| compound | symmetry | case | functional | remark | result |
|---|---|---|---|---|---|
| La2HfZn3In6 intermetallic | C2/m | - | PET-MAD-S 1.6 (machine-learned potential) | - | shear modulus (Hill average) 26.84 GPa; Young's modulus (Hill average) 69.27 GPa; highest zone-centre vibration of the computed cell 166.9 cm⁻¹; energy of mixing from HfZnIn2 and LaZnIn2 in the P4/mmm structure 15.21 meV/atom; Poisson's ratio (Hill average) 0.290; longitudinal speed of sound in a polycrystal 3.379 km/s |
| potassium silver rhodium hydride (K2AgRhH6) | P-3m1 | - | HISS | - | bulk modulus 22 GPa |
| CdPbSSe | P3m1 | - | r2SCAN | - | density 6.280 g/cm³; mean distance to the nearest neighbour 2.633 Å; lattice constant a 4.269 Å; lattice constant c 7.216 Å; mean distance from the Cd site to its 4 nearest neighbours 2.644 Å |
| NbRuRhCu intermetallic | Pmmm | - | SCAN | - | density of states within about 0.2 eV of the Fermi level 0.874 states/eV per atom; mean Fermi velocity 2.879 10⁵ m/s |
| zirconium cadmium nitride (Zr2CdN) | Cmcm | - | HISS | - | volume 16.9 Å³/atom |
| Hg3I2Te2 | I213 | - | r2SCAN | - | hole mass (harmonic mean over directions) 0.987 m_e |
| AsB5Bi2P2 | C2 | - | r2SCAN | - | volume 15.1 Å³/atom |
| AgAs2In3Te2 | P-4m2 | - | r2SCAN | - | volume 31.2 Å³/atom |
| Pt2S4Se2Sn | P3m1 | +1.5% uniaxial strain along [1-100] | rVV10 | - | lowest optical phonon at the zone centre (negative if imaginary) 26.14 cm⁻¹ |
| lead bismuth iodide (Pb2BiI) | R-3m | - | LDA | - | volume 34.6 Å³/atom |
| ScPb2TaO6 | Amm2 | - | sX-LDA | - | calculated smallest direct gap 3.571 eV |
| Ba2BiTaO6 | C2/m | - | PBEsol | - | volume 15.5 Å³/atom |
| WRh | Pmma | - | PBEsol | without LO-TO splitting | top optical phonon 224 cm-1 |
| CrMoCo8 intermetallic | P4/m | - | r2SCAN | doubtful | density of states within about 0.2 eV of the Fermi level 0.808 states/eV per atom; spin polarisation near the Fermi level -66.03 %; largest spin moment on one atom 2.610 μB |
| 1T-Te2Ti | - | +4.5% shear strain between [1-100] and [11-20] | rVV10 | - | lowest optical phonon at the zone centre (negative if imaginary) 93.91 cm⁻¹ |
| Ge6MoSi5 | P3m1 | - | PBEsol | - | density of states within about 0.4 eV of the Fermi level 0.354 states/eV per atom; shear modulus (Hill average) 40.54 GPa; Young's modulus (Hill average) 104.5 GPa; elastic constant C11 135.2 GPa; elastic constant C12 51.92 GPa; elastic constant C13 48.03 GPa |
| RuAu intermetallic | Fddd | - | optB86b-vdW | - | density of states within about 0.4 eV of the Fermi level 1.080 states/eV per atom |
| Al5As4In2P3 | R3m | -0.5% biaxial strain in the (0001) plane | r2SCAN | - | static permittivity 10.7 |
| Ta3W2 intermetallic | I4/mmm | on the lattice of Ta3Nb2 | HSE06 | - | calculated band gap 0.00 eV |
| ordered Sn0.25Ge0.75Te | Pm-3m | - | revPBE0 | doubtful: the cell and its end members may not have kept one structure | energy of mixing from SnTe and GeTe in the Fm-3m structure 26.16 meV/atom |
| Ca4O8SiTi | Cmmm | - | PBEsol+U | doubtful: the cell and its end members may not have kept one structure | energy of mixing from Ca2SiO4 and Ca2TiO4 in the I4/mmm structure -17.38 meV/atom |
| scandium indium aluminum oxide (ScInAl2O6) | P-3m1 | at 8 GPa | HSE06 | - | change in volume -3.455 % |
| lithium strontium antimonide (Li4SrSb2) | R-3m | - | r²SCAN+rVV10 | - | energy of formation -0.91 eV/atom |
| copper zinc nitride (Cu6Zn2N) | Fm-3m | - | r2SCAN | - | volume 11.7 Å³/atom |